zincblende GaAs (F$\bar{4}$3m), Ag substituting for Ga, charge -1, spin 1/2, about C1 symmetry, nucleus: As with 3 Ga at 2.40 to 2.43 Å and 1 Ag at 2.51 Å, 4.09 Å from the atom with the most spin; PBEsol on HSE06 geometries (remark: sensitive to the k-mesh); arsenic-75 quadrupolar coupling constant C$_Q$ -73.8 MHz; spin density integrated over the atom's Voronoi cell 0.048 electrons